Computed values

## LiMnRh4Al6 [P-3m1]
r2SCAN meta-GGA results
highest magnetic moment on any atom: 3.37 μ_B
saturation magnetisation μ_0M_s: 0.00 T
absolute value of the spin polarization at E_F: 0.00 %
magnetic energy difference ΔE = E_other − E_FM (lowest-energy other order): -15 meV per magnetic atom

## monoclinic Ni2Ge3O6(CO3)2 [C2/m, no. 12]
r2SCAN+U results
density ρ: 4.58 g/cc
E_hull (compound itself excluded from the hull): 177 meV atom⁻¹

## tetragonal Cu4Si [I4/m, no. 87]
r2SCAN meta-GGA results
density ρ: 8.11 g/cc
atomisation energy per atom: 4.10 eV/atom
N(E_F): 0.246 per eV per atom
experimental value: Cu4Si (phase not stated): density = 7.53 g/cm³

## tetragonal ThCoC [P42/mmc, no. 131]
r2SCAN meta-GGA results
highest magnetic moment on any atom: 0.83 μ_B
saturation magnetisation μ_0M_s: 0.00 T
absolute value of the spin polarization at E_F: 0.00 %
magnetic energy difference ΔE = E_other − E_FM (lowest-energy other order): -13 meV per magnetic atom

## Bi4Te5 [C2/m]
r2SCAN+rVV10 results
magnetic moment: 0.00 μB per atom

## BaBi3 [C2/m]
r2SCAN+rVV10 results
mean atomic volume: 37.2 Å³ per atom

## tetragonal TmMnC [P42/mmc, no. 131]
r2SCAN meta-GGA results
remark: 4f moments left out
magnetic moment: 0.00 μB per atom

## orthorhombic LuFeCo [Imma, no. 74]
r2SCAN meta-GGA results
density ρ: 10.50 g/cc
E_hull (compound itself excluded from the hull): -3 meV atom⁻¹
atomisation energy per atom: 4.73 eV/atom
N(E_F): 0.49 per eV per atom

## hexagonal KSrGeNbO6 [P63/mmc, no. 194]
HSE06 hybrid DFT results
calculated E_gap: 3.48 eV

## trigonal Zr9C [P-3m1, no. 164]
r2SCAN meta-GGA results
density ρ: 6.37 g/cc
E_hull (compound itself excluded from the hull): 24 meV atom⁻¹
atomisation energy per atom: 6.08 eV/atom
N(E_F): 0.63 per eV per atom

## tetragonal SrTh2H6 [P4/nmm, no. 129]
r2SCAN meta-GGA results
magnetic moment: 0.00 μB per atom

## monoclinic Li3Ca2SbO6 [C2/m, no. 12]
HSE06 hybrid DFT results
calculated smallest direct gap: 5.07 eV
calculated E_gap with SO coupling: 5.03 eV